Compound	Space group	System	Functional	Remark	CBM depth below vacuum [eV]	observed
RbAsF6 (11-20)	R-3	film 3.9 angstroms in thickness	HSE03	-	3.34	-
AgAlSeTe	Cc	(010) surface, 4.4 Å film	DFT-PBE	-	3.30	-
In2Al2N3P (010)	Cm	film 3.5 angstroms in thickness	RPBE+D3	-	3.29	-
RbAuI3 (100)	C2/m	film 5.9 angstroms in thickness	DFT-r2SCAN	-	4.33	-
h-MgO	P63/mmc	(0001) surface, 12.7 Å film	DFT-PBEsol	-	2.30	MgO (rocksalt, Fm-3m): electron affinity 0.85 eV (300 K)
ordered Cd0.25Zn0.75O (11-20)	P3m1	film 4.9 angstroms in thickness	DFT-r2SCAN	-	4.37	-
theta-Al2O3	C2/m	(100) surface, 11.5 Å film	rSCAN	-	2.20	Al2O3 (phase not stated): electron affinity 1.92 eV
HfMoN2O2 (001)	C2/m	film 13.0 angstroms in thickness	DFT-r2SCAN	-	5.83	-
SnGeS2Se2	P2/m	sheet, 2 layers	PBEsol+D3(BJ)	-	5.59	-
SnSi2Ge3 (010)	Imm2	18.2 Å slab, dangling bonds saturated with H	HSE06@PBE	-	3.40	-
Ga2TeS	-	sheet	HSE06@PBE	doubtful	3.54	-
LaOI	P4/nmm	freestanding sheet, layer count 1	vdW-DF-cx	-	3.19	-
CdZnO2	R3m	(11-20) surface, 5.1 Å film	PBE+D3(BJ)	-	4.64	-
Sb2Te3	Pnma	freestanding sheet, number of layers: 2	HSEsol	-	4.09	-
CsBaI3 (001)	Pnma	film 10.1 angstroms in thickness	WC	-	1.31	-
In4AlAs5	Cm	(010) surface, 8.6 Å film	DFT-r2SCAN	-	3.98	-